When a rearranged surface-fluorinated m-HfO₂(-111) slab bearing F, with a further 2 F substituted for each of 1.5 O atoms per nm² (in-plane supercell area: 1.31 nm2) is calculated with r²SCAN+rVV10 (remark: a rebuilt layer, which a real surface needn't reach; from a provisional projection), the mean F-Hf ICOHP for added F bonded to 2 Hf is -3.94 eV and the average F–Hf ICOBI of added F atoms coordinated to 2 Hf is 0.40.